With HSE06 on r2SCAN geometries, we obtain for an O atom (bonded to 2 Ga and 1 Zn; 2.96 Å from the defect) at an O vacancy (charge 0; the missing O was bonded to 2 Ga and 2 Zn; nearest metals Ga at 1.5 Å, Ga at 1.6 Å, Zn at 2.5 Å, Zn at 3.3 Å and Zn at 3.6 Å) in reduced-density amorphous InGaZnO4 (ρ = 5.24 g cm⁻³) (remark: such values missed their lab check; a learned potential made the glass) a ¹⁷O C_Q of 5.47 MHz.

Calculations on an O atom (bonded to 2 In and 1 Zn; 3.84 Å from the defect) at an O vacancy (charge 0; the missing O was bonded to 2 In and 1 Ga; nearest metals Ga at 1.6 Å, In at 1.7 Å, In at 2.2 Å, Zn at 2.7 Å and Ga at 2.7 Å) in amorphous phase of In-Ga-Zn-O with 1:3:2 cation stoichiometry with r2SCAN meta-GGA (remark: such values missed their lab check; a learned potential made the glass) yield a ¹⁷O C_Q of -2.37 MHz and a η (EFG) of 0.62.